Calculated properties

bond-breaking step CH3CH2I* → CH2CH2I* + hydrogen adatom on molybdenum (110) with a preadsorbed C6H6 density of 1.7 nm⁻², surface cell area 1.75 nm² | harmonic transition-state theory on RPBE//rev-vdW-DF2 (remark: any barrier to entering the layer is left out; the saddle is mainly another motion than the bond's breaking; may be too fast, as any rise to the separated fragments isn't counted; a reactant or product has no intact minimum; further bonds break past the saddle) | log10 of the reaction probability per collision from the gas (300 °C, if the layer doesn't block it) -2.5
reaction Ir(C2H4)2(acac)* → Ir(C2H4)(acac)* + C2H4* on Ir(211) precovered with 2.2 Si per nm², 1.82 nm² cell, acac: acetylacetonate | harmonic transition-state theory on optB88-vdW//rev-vdW-DF2 (remark: the same calculation in rev-vdW-DF2 missed its lab check on clean surfaces' barriers; only an estimate, as no saddle converged; may be too fast, as any rise to the separated fragments isn't counted) | log10 of the reaction probability per collision from the gas (300 °C) 0.0
reaction H2* → 2 H* on Ru(10-15) precovered with 1.8 dmpd per nm², 1.69 nm² cell, dmpd: 2,4-dimethylpentadienyl | harmonic transition-state theory on optB88-vdW//rev-vdW-DF2 (remark: the same calculation in rev-vdW-DF2 missed its lab check on clean surfaces' barriers; any barrier to entering the layer is left out) | log10 of the reaction probability per collision from the gas (300 °C, if the layer doesn't block it) 0.0
reaction CH3OH* → CH2OH* + H* on Rh(111) precovered with 1.3 hfac per nm², 1.57 nm² cell, hfac: hexafluoroacetylacetonate | harmonic transition-state theory on rev-vdW-DF2 (remark: this method missed its lab check on clean surfaces' barriers; any barrier to entering the layer is left out) | log10 of the reaction probability per collision from the gas (300 °C, if the layer doesn't block it) -0.5